DFT results

| Crystal | Symmetry | Theory | Remark | D(E) averaged from about 0.4 eV below to about 0.4 eV above EF [states/eV per atom] |
|---|---|---|---|---|
| Cu2TlTe2 | I4/mmm | LDA | - | 0.346 |
| rhombohedral CSi3 | R-3 | LAK | doubtful | 0.114 |